DFT results

We ran PBE on a (001)-oriented slab of Co₂Ni₂Cu (roughly 12 angstroms thick, using the ordered phase's crystallographic axes, outermost cobalt atoms replaced by platinum) and found that its magnetic moment is 0.58 μB/atom.
We ran r2SCAN on a (110)-oriented slab of LiAg (~13 Å thick, outermost Li replaced by Ti) and found that its magnetic moment is 0.35 μB/atom.